Computed values

When cubic ZrRuFeSn in F-43m (+0.8% [110] uniaxial strain) is calculated with GGA-PBEsol, the minimum optical phonon frequency ω_min at the Γ point (imaginary modes negative) is 190.6 cm-1.

When tetragonal IrAsO4 in I4_1md is calculated with GGA-PBEsol, the minimum optical phonon frequency ω_min at the Γ point (imaginary modes negative) is -82.63 cm-1.

We ran r2SCAN meta-GGA on rhombohedral ordered In0.5Al0.5P0.75As0.25 in R3m (biaxial ε_∥ = +3%, (0001) plane) and found that its minimum optical phonon frequency ω_min at the Γ point (imaginary modes negative) is 44.18 cm-1.

When tetragonal Cs2SrMgI2Br4 in I4/mmm (cell parameters taken from Cs2CaMgI2Br4) is calculated with r2SCAN meta-GGA, the minimum optical phonon frequency ω_min at the Γ point (imaginary modes negative) is -32.71 cm-1, the mean electronic dielectric constant ε_∞ is 3.140, the n_∞ (orientational average) is 1.772 and the double refraction (n_e − n_o) is 0.029.